First-principles data

Within RPBE ΔSCF on r2SCAN+rVV10 geometries, a surface Ta atom (bonded to 10 Ta, and to O of the adsorbate; 0.1 Å above the adsorbate-free surface's top heavy atom; one of 3 alike) beside reacted N2O (split into N2 (on Ta) and O (on Ta)) on uncovered (110) face of tantalum (adsorbed at a surface density of 0.81 × 10¹⁴ per cm²) (remark: other products may be lower) is found to have an EB(Ta 4f7/2) (EF = 0, calibrated to one experimental line) of 22.27 eV and a Ta 4f7/2 chemical shift referenced to the substrate's own Ta 4f7/2 line of 0.70 eV.